Simulation summary

Task: estimate the rev-vdW-DF2//r2SCAN+rVV10 result for the reaction H(g) + Cl* → HCl(g) (abstraction by a radical) at a surface Si atom on Cl-terminated Si(001)-(2×1) (surface cell area 2.36 nm²) (remark: not checked against measurements).
Answer: energy of adsorption before reaction, with negative values for bound states -0.07 eV, net reaction energy including product desorption, from separated reactants to separated products -0.49 eV, reaction energy ΔE, separated reactants → adsorbed products (before desorption) -0.68 eV and E_des of the gaseous product 0.19 eV

Q: What does RPBE//r2SCAN+rVV10 give for the etch step (*O)3SiBr + H2O(g) → (*O)3Si(OH) + HBr(g) (H2O replacing Br) on α-cristobalite SiO2(101) with 4.9 single silanols per nm² (1.63 nm² cell) (remark: not checked against measurements)?
A: The energy change on adsorption of the intact reactant (negative if bound) is -0.30 eV, the reaction energy ΔEr (free reactants → free products) is -0.22 eV, the energy of the adsorbed products relative to the separated reactants is -0.31 eV and the desorption energy of the gas-phase product is 0.09 eV.

Q: What does rev-vdW-DF2//r2SCAN+rVV10 give for the etch step (*N)2(*NH)SnF + H2O(g) → (*N)2SnF(OH)···*NH2 (H2O adding across the Sn-N back bond (to *NH); Sn in place of the reacting Si atom) on β-phase Si3N4 (0001) surface functionalized with NH2 at 6.0 groups/nm² and NH at 6.0 groups/nm² (1.50 nm² supercell) (remark: not checked against measurements)?
A: The energy change on adsorption of the intact reactant (negative if bound) is -0.43 eV and the reaction energy from separated reactants to product is -0.79 eV.

Task: estimate the rev-vdW-DF2//r2SCAN+rVV10 result for the etch step (*Ge)(*Si)SiF2 + HF(g) → (*Ge)SiF3 + *SiH (HF breaking the Si-Si back bond; once the site has reacted with 1 HF) on H-covered Si0.5Ge0.5(100) surface (2×1, 1 H on each dimer atom) (at the Si that starts bonded to F at 1.60, F at 1.61, Si at 2.35 and Ge at 2.39 Å, whose 2.35 Å bond breaks, 1.22 nm² cell) (remark: not checked against measurements; one random arrangement of the alloy).
Answer: energy change on adsorption of the intact reactant (negative if bound) -0.26 eV and reaction energy from separated reactants to product -1.12 eV

Q: What does RPBE//r2SCAN+rVV10 give for the ligand transfer F* + AlCl(CH3)2 → Cl* + AlF(CH3)2, which hands Cl to a top Hf atom (originally bonded to 5 F and 3 O) on fluorinated m-HfO2(-111) with 18.3 F/nm² (surface unit cell of 1.31 nm²) (remark: not checked against measurements; the starting site has a lower form; the surface is metastable, as it has a lower form)?
A: The energy of adsorption before the reaction step (negative if bound) is 0.01 eV and the reaction energy before product desorption, relative to the separated reactants is 0.59 eV.

Q: What does r2SCAN+rVV10 give for the reaction SiCl2(g) + Cl* → SiCl3* (insertion in a surface bond) at a surface Ge atom on Ge(111)-Cl surface (surface cell area 1.25 nm²) (remark: not checked against measurements)?
A: The energy of adsorption before reaction, with negative values for bound states is -0.28 eV and the reaction energy relative to the separated reactants is -1.69 eV.